| formula | symmetry | system | method | remark | isotropic ⁷³Ge hyperfine constant [MHz] | b(⁷³Ge) (hyperfine tensor with A∥ = a + 2b) [MHz] |
|---|---|---|---|---|---|---|
| diamond-cubic Ge | Fd-3m | Cd on Ge's site, at the measured lattice, charge -1, spin 1/2, about Cs symmetry, nucleus: Ge with 3 Ge at 2.41 to 2.45 Å and 1 Cd at 2.52 Å, 4.12 Å from the atom with the most spin, mean of 2 alike | HSE06 hybrid DFT | probably depends on the cell's size; sensitive to the k-mesh; the isotropic part lacks core polarization | -5.66 | -2.44 |